{"formula": "antipolar orthorhombic (Pbca) HfO2 with Gd on 12.5% of the cation sites and compensating vacancies on 3.12% of the O sites", "case": "clamped to the polar phase's (001) plane at 0% biaxial strain, in its own lowest orientation, one quasi-random Hf28Gd4O62 cell", "xc": "DFT-LDA", "remark": "not checked against measurements; 4f levels left out", "calculated band gap (counting any defect levels) [eV]": 3.80}
{"formula": "α-Al2O3", "case": "zirconium-zirconium pair (Zr_Al–Zr_Al), in its lowest form at each charge", "xc": "HSE", "remark": "the spin is unsure; its two charges lie on unlike sites or axes; not checked against measurements", "transition level above valence band (0/-1) [eV]": 6.60, "pressure coefficient of the transition level's height above the valence band (0/-1) [meV/GPa]": 21, "pressure coefficient of the transition level's depth below the conduction band (0/-1) [meV/GPa]": 30}